DFT results

PBEsol gives Ir3Mo (Cmcm, #63) (on the lattice of MnIr3) an electronic DOS in a window of about ±0.4 eV centered on the Fermi energy of 0.544 states/eV per atom.
r2SCAN predicts that CoWGe (Pnma, #62) (on the lattice of VCoGe) has an electronic DOS in a window of about ±0.4 eV centered on the Fermi energy of 0.653 states/eV per atom.